Simulation summary

| Crystal | Space group | Method | Remark | Result |
|---|---|---|---|---|
| Cs2NaYCl6 | Fm-3m | PBEsol | - | shear modulus (Hill average) 11.73 GPa; Young's modulus (Hill average) 29.76 GPa; elastic constant C11 44.11 GPa; elastic constant C12 10.13 GPa; elastic constant C44 9.12 GPa |
| ordered In0.8Ga0.2Sb | I-4m2, tetragonal | PET-OMAD-S (machine-learned potential) | - | shear modulus (Hill average) 19.90 GPa; Young's modulus (Hill average) 51.54 GPa; elastic constant C11 71.58 GPa; elastic constant C12 17.04 GPa; elastic constant C13 34.93 GPa; elastic constant C33 60.26 GPa |
| Li4SrSe2I2 | P4/mmm, tetragonal | PET-OMat-S (machine-learned potential) | - | shear modulus (Hill average) 11.10 GPa; Young's modulus (Hill average) 28.50 GPa; elastic constant C11 43.55 GPa; elastic constant C12 14.75 GPa; elastic constant C13 13.72 GPa; elastic constant C33 29.60 GPa |
| Ge2SSe | R-3m | PET-MAD-S 1.6 (machine-learned potential) | - | shear modulus (Hill average) 35.82 GPa; Young's modulus (Hill average) 88.96 GPa; elastic constant C11 102.9 GPa; elastic constant C12 26.95 GPa; elastic constant C13 42.63 GPa; elastic constant C33 86.67 GPa |
| zinc-blende Si0.5Ge0.5 | - | Tersoff (force field) | - | shear modulus (Hill average) 56.96 GPa; Young's modulus (Hill average) 140.1 GPa; energy relative to the R-3m structure 2.24 meV/atom |
| CdSnZn2O4 | C2/m, monoclinic | SevenNet-l3i5 (machine-learned potential) | - | shear modulus (Hill average) 33.85 GPa; Young's modulus (Hill average) 90.32 GPa |
| Mg5SnO6 | Cm, monoclinic | SevenNet-0 (machine-learned potential) | - | shear modulus (Hill average) 33.99 GPa; Young's modulus (Hill average) 88.40 GPa; Poisson's ratio (Hill average) 0.300; longitudinal speed of sound in a polycrystal 5.864 km/s; transverse speed of sound in a polycrystal 3.133 km/s; elastic Debye temperature 438.3 K |
| Na4ZnTe2Cl2 | I4/mmm | SevenNet-l3i5 (machine-learned potential) | - | shear modulus (Hill average) 10.02 GPa; Young's modulus (Hill average) 25.64 GPa; elastic constant C11 55.41 GPa; elastic constant C12 24.40 GPa; elastic constant C13 8.13 GPa; elastic constant C33 17.60 GPa |
| CsBiMo2O8 | P-3m1 | PBEsol | - | shear modulus (Hill average) 10.06 GPa; Young's modulus (Hill average) 26.30 GPa; elastic constant C11 49.66 GPa; elastic constant C12 25.29 GPa; elastic constant C13 12.48 GPa |
| Al7P3Sb4 | Imm2, orthorhombic | PET-OMat-S (machine-learned potential) | - | shear modulus (Hill average) 33.33 GPa; Young's modulus (Hill average) 84.37 GPa |
| rutile tungsten dioxide | P42/mnm, tetragonal | PET-OMAD-S (machine-learned potential) | - | shear modulus (Hill average) 134.2 GPa; Young's modulus (Hill average) 348.0 GPa; elastic constant C11 394.3 GPa; elastic constant C12 305.2 GPa; elastic constant C13 166.6 GPa; elastic constant C33 500.3 GPa |
| MnPtCuNi5 | Pmmm | SevenNet-0 (machine-learned potential) | - | shear modulus (Hill average) 50.78 GPa; Young's modulus (Hill average) 138.9 GPa; Poisson's ratio (Hill average) 0.368; longitudinal speed of sound in a polycrystal 4.772 km/s; transverse speed of sound in a polycrystal 2.183 km/s; elastic Debye temperature 321.5 K |
| Pb6C5Ge | Pmm2, orthorhombic | PET-OMAD-S (machine-learned potential) | - | shear modulus (Hill average) 42.36 GPa; Young's modulus (Hill average) 107.8 GPa; Poisson's ratio (Hill average) 0.272; longitudinal speed of sound in a polycrystal 3.776 km/s; transverse speed of sound in a polycrystal 2.113 km/s; elastic Debye temperature 257.7 K |
| GaAl2P3 | I-4m2 | PET-MAD-S 1.6 (machine-learned potential) | - | shear modulus (Hill average) 47.91 GPa; Young's modulus (Hill average) 119.7 GPa; elastic constant C11 152.7 GPa; elastic constant C12 27.35 GPa; elastic constant C13 58.22 GPa; elastic constant C33 122.6 GPa |
| ordered W0.5Mo0.5O2 | P-421m, tetragonal | PET-MAD-S 1.6 (machine-learned potential) | - | shear modulus (Hill average) 131.7 GPa; Young's modulus (Hill average) 336.8 GPa; elastic constant C11 358.0 GPa; elastic constant C12 260.6 GPa; elastic constant C13 145.7 GPa; elastic constant C33 463.3 GPa |
| MnFeAlSb | P21 | SevenNet-0 (machine-learned potential) | - | shear modulus (Hill average) 37.10 GPa; Young's modulus (Hill average) 99.16 GPa |
| Sn3Hf3N8 | Imm2 | MACE-MPA-0 (machine-learned potential) | - | shear modulus (Hill average) 72.52 GPa; Young's modulus (Hill average) 189.5 GPa; Poisson's ratio (Hill average) 0.307; longitudinal speed of sound in a polycrystal 5.402 km/s; transverse speed of sound in a polycrystal 2.852 km/s; elastic Debye temperature 400.1 K |
| Co3Pd | R-3m, rhombohedral | PET-OMat-S (machine-learned potential) | - | shear modulus (Hill average) 88.10 GPa; Young's modulus (Hill average) 228.1 GPa; elastic constant C11 334.6 GPa; elastic constant C12 134.3 GPa; elastic constant C13 96.03 GPa; elastic constant C33 341.7 GPa |
| Pt6TiSi2 | P-6, hexagonal | PET-OMat-S (machine-learned potential) | - | shear modulus (Hill average) 43.12 GPa; Young's modulus (Hill average) 120.7 GPa; elastic constant C11 262.0 GPa; elastic constant C12 199.7 GPa; elastic constant C13 178.5 GPa; elastic constant C33 209.6 GPa |
| Sr3ZrSn2O9 | Cmmm | rigid-ion Morse (force field) | - | shear modulus (Hill average) 95.04 GPa; Young's modulus (Hill average) 238.8 GPa |
| Hf4Ti3N7 | C2/m, monoclinic | PET-OMAD-S (machine-learned potential) | - | shear modulus (Hill average) 153.4 GPa; Young's modulus (Hill average) 384.2 GPa; Poisson's ratio (Hill average) 0.252; longitudinal speed of sound in a polycrystal 6.571 km/s; transverse speed of sound in a polycrystal 3.783 km/s; elastic Debye temperature 569.8 K |
| MgZnHgTe3 | Imm2, orthorhombic | PET-OMat-S (machine-learned potential) | - | shear modulus (Hill average) 15.12 GPa; Young's modulus (Hill average) 39.86 GPa |
| HfWN2 | P-6 | SevenNet-l3i5 (machine-learned potential) | - | shear modulus (Hill average) 65.38 GPa; Young's modulus (Hill average) 181.3 GPa; elastic constant C11 320.2 GPa; elastic constant C12 243.8 GPa; elastic constant C13 206.2 GPa; elastic constant C33 469.4 GPa |
| ordered Sc0.6In0.4N | I4/mmm, tetragonal | PET-OMAD-S (machine-learned potential) | - | shear modulus (Hill average) 121.4 GPa; Young's modulus (Hill average) 299.5 GPa; elastic constant C11 374.5 GPa; elastic constant C12 74.73 GPa; elastic constant C13 121.2 GPa; elastic constant C33 305.7 GPa |
| PdNi7 | P2/m, monoclinic | MACE-MPA-0 (machine-learned potential) | - | shear modulus (Hill average) 90.28 GPa; Young's modulus (Hill average) 236.6 GPa; Poisson's ratio (Hill average) 0.310; longitudinal speed of sound in a polycrystal 5.944 km/s; transverse speed of sound in a polycrystal 3.118 km/s; elastic Debye temperature 459.1 K |
| In2Ga3AlSb6 | P3m1, trigonal | PBEsol | doubtful | shear modulus (Hill average) 20.54 GPa; Young's modulus (Hill average) 53.94 GPa; elastic constant C11 74.61 GPa; elastic constant C12 42.94 GPa; elastic constant C13 25.94 GPa; elastic constant C33 94.43 GPa |
| Ba2TiSiO6 | Fm-3m, cubic | MACE-MPA-0+D3(BJ) (machine-learned potential) | - | shear modulus (Hill average) 123.7 GPa; Young's modulus (Hill average) 306.2 GPa; elastic constant C11 297.9 GPa; elastic constant C12 143.2 GPa; elastic constant C44 169.4 GPa; Poisson's ratio (Hill average) 0.238 |
| HfTa3C2P2 | P3m1, trigonal | MACE-MPA-0 (machine-learned potential) | - | shear modulus (Hill average) 96.61 GPa; Young's modulus (Hill average) 254.0 GPa; elastic constant C11 351.1 GPa; elastic constant C12 141.7 GPa; elastic constant C13 175.2 GPa; elastic constant C33 375.2 GPa |
| Hg3SeTe2 | P3m1, trigonal | Stillinger-Weber (force field) | - | shear modulus (Hill average) 15.52 GPa; Young's modulus (Hill average) 41.76 GPa; elastic constant C11 67.94 GPa; elastic constant C12 35.07 GPa; elastic constant C13 32.35 GPa; elastic constant C33 70.14 GPa |
| Hg6S5Se | P3m1, trigonal | Stillinger-Weber (force field) | - | shear modulus (Hill average) 23.18 GPa; Young's modulus (Hill average) 62.18 GPa; elastic constant C11 98.22 GPa; elastic constant C12 51.57 GPa; elastic constant C13 46.58 GPa; elastic constant C33 102.7 GPa |
| PtCoAl4 | P4/mmm, tetragonal | MACE-MPA-0 (machine-learned potential) | - | shear modulus (Hill average) 60.85 GPa; Young's modulus (Hill average) 159.3 GPa; elastic constant C11 256.5 GPa; elastic constant C12 54.87 GPa; elastic constant C13 85.81 GPa; elastic constant C33 294.7 GPa |
| FeCoPtNi | Pmmm | EAM (force field) | - | shear modulus (Hill average) 51.75 GPa; Young's modulus (Hill average) 142.0 GPa |